According to r2SCAN+U, orthorhombic VCsOF3 (Pbam, No. 55) has a centroid of the Cs-projected phonon DOS of 61 cm-1, a centroid of the V-projected phonon DOS of 348 cm-1, a centroid of the O-projected phonon DOS of 404 cm-1 and a centroid of the F-projected phonon DOS of 289 cm-1. According to r2SCAN, BaGa2O4 (Cmc21) has a centroid of the Ba-projected phonon DOS of 99 cm-1, a centroid of the Ga-projected phonon DOS of 255 cm-1 and a centroid of the O-projected phonon DOS of 431 cm-1. According to r2SCAN, tetragonal MnNaAs (P4/nmm, No. 129) has a centroid of the Na-projected phonon DOS of 148 cm-1, a centroid of the Mn-projected phonon DOS of 173 cm-1 and a centroid of the As-projected phonon DOS of 148 cm-1. According to r2SCAN+rVV10, monoclinic AsOF (Cc, No. 9) has a centroid of the As-projected phonon DOS of 227 cm-1, a centroid of the O-projected phonon DOS of 461 cm-1 and a centroid of the F-projected phonon DOS of 265 cm-1. According to r2SCAN+U, ZnAlVO4 (Imma) has a centroid of the Zn-projected phonon DOS of 191 cm-1, a centroid of the Al-projected phonon DOS of 406 cm-1, a centroid of the V-projected phonon DOS of 315 cm-1 and a centroid of the O-projected phonon DOS of 488 cm-1. At the r2SCAN level, tetragonal HfBaN2 (P4/nmm, No. 129) shows a centroid of the Ba-projected phonon DOS of 92 cm-1, a centroid of the Hf-projected phonon DOS of 168 cm-1 and a centroid of the N-projected phonon DOS of 439 cm-1. At the r2SCAN level, orthorhombic LaBa2F6 (Immm, No. 71) shows a centroid of the Ba-projected phonon DOS of 101 cm-1, a centroid of the La-projected phonon DOS of 127 cm-1 and a centroid of the F-projected phonon DOS of 221 cm-1. According to r2SCAN, rhombohedral DyLiS2 (R-3m, No. 166) has a centroid of the Li-projected phonon DOS of 191 cm-1, a centroid of the Dy-projected phonon DOS of 109 cm-1 and a centroid of the S-projected phonon DOS of 229 cm-1. According to r2SCAN+rVV10, orthorhombic RbPSeS2 (Immm, No. 71) has a centroid of the Rb-projected phonon DOS of 67 cm-1, a centroid of the P-projected phonon DOS of 391 cm-1, a centroid of the Se-projected phonon DOS of 140 cm-1 and a centroid of the S-projected phonon DOS of 215 cm-1. According to r2SCAN+rVV10, CsRbZnBr4 (P21/m) has a centroid of the Cs-projected phonon DOS of 48 cm-1, a centroid of the Rb-projected phonon DOS of 68 cm-1, a centroid of the Zn-projected phonon DOS of 155 cm-1 and a centroid of the Br-projected phonon DOS of 91 cm-1. At the r2SCAN level, monoclinic ZrYSr2O6 (P2_1/c, No. 14) shows a centroid of the Sr-projected phonon DOS of 119 cm-1, a centroid of the Y-projected phonon DOS of 168 cm-1, a centroid of the Zr-projected phonon DOS of 145 cm-1 and a centroid of the O-projected phonon DOS of 334 cm-1. According to r2SCAN, rhombohedral Ti7Sr2O16 (R-3, No. 148) has a centroid of the Sr-projected phonon DOS of 165 cm-1, a centroid of the Ti-projected phonon DOS of 290 cm-1 and a centroid of the O-projected phonon DOS of 443 cm-1. At the r2SCAN+rVV10 level, monoclinic Y4GeTe4 (C2/m, No. 12) shows a centroid of the Y-projected phonon DOS of 134 cm-1, a centroid of the Ge-projected phonon DOS of 158 cm-1 and a centroid of the Te-projected phonon DOS of 102 cm-1. At the r2SCAN+U level, triclinic WIn6MgO12 (P-1, No. 2) shows a centroid of the Mg-projected phonon DOS of 349 cm-1, a centroid of the In-projected phonon DOS of 172 cm-1, a centroid of the W-projected phonon DOS of 173 cm-1 and a centroid of the O-projected phonon DOS of 430 cm-1. At the r2SCAN+U level, rhombohedral PtNiBi2O6 (R3, No. 146) shows a centroid of the Bi-projected phonon DOS of 100 cm-1, a centroid of the Ni-projected phonon DOS of 216 cm-1, a centroid of the Pt-projected phonon DOS of 195 cm-1 and a centroid of the O-projected phonon DOS of 404 cm-1. At the r2SCAN level, tetragonal Ru2PrP2 (I4/mmm, No. 139) shows a centroid of the Pr-projected phonon DOS of 95 cm-1, a centroid of the Ru-projected phonon DOS of 189 cm-1 and a centroid of the P-projected phonon DOS of 313 cm-1.